Computed values

When VZn in P21/m is calculated with optB88-vdW (remark: doubtful), the mean Fermi speed is 2.243 10⁵ m/s.
We ran AM05 on AuPd in Pmmn, no. 59 (remark: doubtful) and found that its mean Fermi speed is 3.206 10⁵ m/s.
We ran optB88-vdW on Zn$_3$Cd in Pm-3m, no. 221 (remark: doubtful) and found that its mean Fermi speed is 13.22 10⁵ m/s.
When SrPb$_2$Bi in P4/mmm, no. 123 (+0.8% (110) biaxial strain) is calculated with HSE06 hybrid DFT, the mean Fermi speed is 6.869 10⁵ m/s, the energy relative to the unstrained structure is 0.559 meV per atom and the half-trace of the in-plane stress tensor (compression negative) is 0.513 GPa.
We ran HSE06 hybrid DFT on LuCoC$_2$ in Amm2, no. 38 ([001]–[010] shear strain: +2.25%) (remark: doubtful) and found that its mean Fermi speed is 2.694 10⁵ m/s.
When RuPtGa$_2$ in P4/mmm, no. 123 is calculated with DFT (PBEsol) (remark: doubtful), the mean Fermi speed is 5.365 10⁵ m/s.
When ZrS in P4/nmm (+0.8% biaxial strain in the (110) plane) is calculated with TM (remark: doubtful), the mean Fermi speed is 4.529 10⁵ m/s.
We ran HISS on Sc$_2$AuIn in P4/mmm, no. 123 (at 0.5 GPa) (remark: doubtful) and found that its mean Fermi speed is 6.900 10⁵ m/s.